With HSE06+rVV10 on r2SCAN+rVV10 geometries, we obtain for one V atom on free-standing monolayer 1T-HfSe2 with two Se vacancies, one in each face and as close as they can be (remark: not checked against measurements; the top is a crossing of two electronic states; the empty opening is metastable; assumes that the spin changes freely) a through-sheet diffusion barrier from where the atom lands of 1.16 eV and a penetration barrier through the sheet from the most stable site of 1.24 eV.
Calculations on single Rh atom on free-standing monolayer 1H-MoSe₂ with one Se of the top layer substituted by O with r2SCAN+rVV10 (remark: not checked against measurements) yield an Eb(top→bottom) through the sheet, referenced to the landing site of 1.69 eV and a penetration barrier from below, relative to the landing site of 1.88 eV.
With rev-vdW-DF2 on r2SCAN+rVV10 geometries, we obtain for one C atom on a free-standing trigonal prismatic (1H) WS₂ monolayer with one top-plane S atom removed (remark: r2SCAN+rVV10 missed the one such barrier measured; bonds of the sheet break open; only between two bound sites, not for getting free; partly strain, at r2SCAN+rVV10's lattice constant) a barrier to pass through the sheet from where it lands (from above) of 5.04 eV and a barrier to pass through the sheet from where it lands (from below) of 0.93 eV.
With RPBE on r2SCAN+rVV10 geometries, we obtain for one Ca atom on free-standing graphene with a divacancy whose 4 rim atoms each carry one H (remark: not checked against measurements) a through-sheet diffusion barrier from where the atom lands of 1.74 eV and a penetration barrier through the sheet from the most stable site of 1.86 eV.
With RPBE on r2SCAN+rVV10 geometries, we obtain for 1H-WSe₂ monolayer, free-standing, with one top-side Se point vacancy and one Cs atom (remark: not checked against measurements) an Eb(top→bottom) through the sheet, referenced to the landing site of 10.67 eV and a penetration barrier from below, relative to the landing site of 10.27 eV.
Calculations on Cu (single atom) / free-standing pristine 1L 1H-TaS₂ with rev-vdW-DF2 (remark: not checked against measurements) yield a through-sheet diffusion barrier from where the atom lands of 3.14 eV.
With rev-vdW-DF2 on r2SCAN+rVV10 geometries, we obtain for Bi single atom + 21.8° 5/7 tilt GB (N-N bonds) in free-standing h-BN monolayer (remark: not checked against measurements; assumes that the spin changes freely) an Eb(top→bottom) through the sheet, referenced to the landing site of 4.79 eV and a penetration barrier from below, relative to the landing site of 5.18 eV.
With r2SCAN+rVV10, we obtain for freestanding single-vacancy graphene (one C removed) with one F atom on it (remark: r2SCAN+rVV10 missed the one such barrier measured; only between two bound sites, not for getting free) a permeation barrier across the sheet relative to the landing site of 2.74 eV.
Calculations on one Mo atom on free-standing monolayer h-BN with a four-atom hole (one N and its three neighbours) with r2SCAN+rVV10 (remark: not checked against measurements; the atom falls into the opening, which then holds it; leaving the opening costs more) yield a through-sheet diffusion barrier from where the atom lands of 0.00 eV.
Calculations on one Pd atom on free-standing monolayer GaS with one S vacancy in the upper face with rev-vdW-DF2 on r2SCAN+rVV10 geometries (remark: not checked against measurements; from below, a trap on the path costs more to leave) yield an Eb(top→bottom) through the sheet, referenced to the landing site of 2.82 eV and a penetration barrier from below, relative to the landing site of 0.47 eV.
With RPBE on rev-vdW-DF2 geometries, we obtain for K adatom on a free-standing 1H-NbS₂ monolayer with a V_S2 column vacancy (top and bottom S of the same column missing) (remark: not checked against measurements) a through-sheet diffusion barrier from where the atom lands of 4.15 eV.
With RPBE on r2SCAN+rVV10 geometries, we obtain for Ta (single atom) / free-standing pristine 1L 1H-WS₂ (remark: not checked against measurements; a trap on the path costs more to leave; assumes that the spin changes freely) a through-sheet diffusion barrier from where the atom lands of 2.37 eV.
Calculations on Co (single atom) / free-standing pristine 1L 1H-NbS₂ with r2SCAN+rVV10 on rev-vdW-DF2 geometries (remark: not checked against measurements; assumes that the spin changes freely; noisy, as this method makes the sheet falsely magnetic) yield a through-sheet diffusion barrier from where the atom lands of 2.45 eV.
With RPBE on r2SCAN+rVV10 geometries, we obtain for one Cu atom on free-standing monolayer 1T-PtSe2 with two Se vacancies, one in each face and as close as they can be (remark: not checked against measurements; may not be converged; leaving the opening costs more) a through-sheet diffusion barrier from where the atom lands of 1.03 eV.
With rev-vdW-DF2 on r2SCAN+rVV10 geometries, we obtain for one Y atom on free-standing monolayer graphene with a V2 defect singly H-terminated at all 4 rim sites (remark: not checked against measurements) a through-sheet diffusion barrier from where the atom lands of 1.66 eV and a penetration barrier through the sheet from the most stable site of 1.97 eV.
With RPBE on r2SCAN+rVV10 geometries, we obtain for one Ni atom on a free-standing pristine SnS₂ monolayer with the octahedral 1T structure (remark: not checked against measurements) a through-sheet diffusion barrier from where the atom lands of 2.17 eV.